{"formula": "Na2Li2PbSb2", "case": "film with its surfaces parallel to the (10-11) planes, about 8 Å thick (on the ordered crystal's own axes), with Ag for the outermost Li", "xc": "hybrid DFT (HSE06)", "calculated direct band gap [eV]": 0.962}